{"formula": "ScIn3Cr2O12", "sg": "Amm2, #38", "xc": "LDA+U", "remark": "doubtful: it includes the strain energy of another functional's geometry", "energy of mixing from In2CrO6 and Sc2CrO6 in the I-42m structure [meV/atom]": 10.56}